First-principles data

Within DFT-PBEsol, Ba₂PtGa (R3m, No. 160) is found to have a formation energy of -0.64 eV per atom.
half-Heusler CuMgSb was studied in DFT-HSE06, where its formation energy equals -0.37 eV per atom.
Within rev-vdW-DF2, La₂Pd₂SnAs (P6̄m2, No. 187) is found to have a formation energy of -0.99 eV per atom.
Within r2SCAN+SOC, ZrTiZn₁₀ (C2/m, No. 12) is found to have a formation energy of -0.16 eV per atom.